Calculations on Na3Cr3TaSe8 in #166 with DFT-r2SCAN yield a D(EF) of 0.17 per eV per atom. With r2SCAN+rVV10, we obtain for Ac6CrGe2S14 in #1 a Bader volume averaged over Cr sites of 12.3 Å3, a Bader volume averaged over Ac sites of 24.0 Å3, a Bader volume averaged over Ge sites of 12.2 Å3 and a Bader volume averaged over S sites of 28.7 Å3. With DFT-r2SCAN, we obtain for SrGa2O(BO3)2 in #155 a mh* (ab plane) of 42 m_e and a hole effective mass along the c axis of 14 m_e. Calculations on Li4TaVO6 in #5 with r2SCAN+U shifted to the HSE06 gap yield an energy at which direct absorption first reaches 1 per micrometre of 3.18 eV, a theoretical absorption onset energy minus bandgap of 0.26 eV, an energy at which direct absorption first reaches 10 per micrometre of 4.56 eV, a direct absorption coefficient at 589 nm of 0.00 per μm and an ideal solar conversion efficiency of a 0.5 micron thick PV cell without phonon-assisted absorption of 1.1 %. With DFT-r2SCAN, we obtain for CaY2RhO6 in #14 a spin splitting between the valence band edges of 0.22 eV and an opposite-spin CBM relative to the overall CBM of 2.12 eV. With DFT-r2SCAN, we obtain for GaCr2V2S8 in Imm2 a formation energy of -1.1 eV/atom. Calculations on MgMn5Ti(PO4)6 in #1 with r2SCAN+U yield a volume per atom of 13 Å³ per atom. Calculations on CsTl2HCl4 in Fmm2 with r2SCAN+rVV10 shifted to the HSE06 gap yield a refractive index along the a axis at 589 nm of 2.14, an index of refraction along b at a wavelength of 589 nm of 1.89 and a refractive index nc at 589 nm of 1.98. With DFT-r2SCAN, we obtain for LaCrAl4 in Pmma a La 5d PDOS at EF (states/eV/La atom) of 0.28, a La 4f PDOS at EF (states/eV/La atom) of 0.081, a Cr 3d PDOS at EF (states/eV/Cr atom) of 0.56 and an Al 3p PDOS at EF (states/eV/Al atom) of 0.15. With r2SCAN+rVV10, we obtain for Ag3I2Cl in P3m1 an electron effective mass of 0.26 m_e. Calculations on Sc3RuZn2 in #123 with DFT-r2SCAN yield an unscreened Drude plasma energy of 5.15 eV, a smallest principal value of unscreened ħω_p of 5.07 eV, a ħω of the lowest plasmon of 13.25 eV, a percentage of solar radiation absorbed by an opaque slab of 47 %, a VLT (10 nm film) of 28 % and a hyperbolic window width of 0.00 eV. With DFT-r2SCAN, we obtain for Sc8AsTe4Se3 in #166 a (ρλ)_max (worst transport axis) of 48.3 ×10⁻¹⁶ Ω m². Calculations on Li4NBr in #166 with DFT-r2SCAN yield a mn* parallel to the (001) plane of 0.49 m_e and an effective electron mass in the c direction of 0.33 m_e. With DFT-r2SCAN, we obtain for Ca2NiIrN2 in #136 (remark: metallic, and in good metals electrons carry most of the heat) a B/G of 2.04, a vl of 5.62 km s⁻¹, a transverse wave speed cT of 3.06 km s⁻¹, an average speed of sound of 3.41 km s⁻¹, a Debye temperature of 407 K and a κph,min of 1.0 W/(m·K). Calculations on Sr2AgAu4Ge3 in #115 with DFT-r2SCAN yield a Sr 4d PDOS at EF (states/eV/Sr atom) of 0.33, an Ag 4d PDOS at EF (states/eV/Ag atom) of 0.044, an Au 5d PDOS at EF (states/eV/Au atom) of 0.11, a Ge 4s PDOS at EF (states/eV/Ge atom) of 0.047 and a Ge 4p PDOS at EF (states/eV/Ge atom) of 0.52. With DFT-r2SCAN, we obtain for La2Pd2In3 in #12 a plasma frequency ωp of 3.55 eV, an rms band velocity at the Fermi level of 4.34 ×10⁵ m/s, a figure of merit ρ0λ of 18.0 ×10⁻¹⁶ Ω m², an ωp,min of 3.26 eV, a maximum plasma frequency of 4.01 eV and a resistivity scaling figure of merit ρλ for the best axis of 14.4 ×10⁻¹⁶ Ω m². Calculations on Rb3Y2BiSe6 in #12 with r2SCAN shifted to the HSE06 gap + spin-orbit coupling yield a RI (λ = 589 nm, ⊥ ab plane) of 2.55, an index of refraction along b at a wavelength of 589 nm of 2.83 and a refractive index along the a axis at 589 nm of 2.83. Calculations on CaAgP in #62 with DFT-r2SCAN yield a formation energy of -0.9 eV/atom. With DFT-r2SCAN, we obtain for TiTaNi14 in P4/mmm a D(EF) of 0.74 per eV per atom. With r2SCAN+U, we obtain for MnSn2SbO8 in #65 an antiferromagnetic-to-paramagnetic transition temperature of 12 K, a TMF of 26 K and a Weiss constant θ of -29 K. With DFT-r2SCAN, we obtain for Mg4TaNb3N8 in #166 an absorption cross section per particle volume (C_abs/V) for a small sphere immersed in water, 400 to 700 nm of 13 μm²/μm³ and an absorption cross section per particle volume (C_abs/V) for a small sphere immersed in water, 700 to 1350 nm of 18 μm²/μm³. Calculations on K3Y2SbTe6 in #12 with r2SCAN+rVV10 yield a conduction-band density-of-states effective mass of 3.3 m_e, a NC (300 K) of 1.5e+20 cm⁻³, a splitting between the lowest and second-lowest conduction bands of 0.04 eV, a mh* of 1.3 m_e, a valence band DOS mass of 5.0 m_e and an effective density of states in the valence band at 300 K of 2.8e+20 cm⁻³. Calculations on RbIrF5 in C2/c with DFT-r2SCAN yield a highest spin moment in any atom-centred sphere of 0.50 Bohr magnetons and an energy by which the best altermagnetic configuration is favored over the best non-altermagnetic one of -0.6 meV per magnetic atom. With r2SCAN+U, we obtain for Tl2CdCoF6 in #166 a modulus of the Co atomic spin moment with SO coupling of 2.64 Bohr magnetons.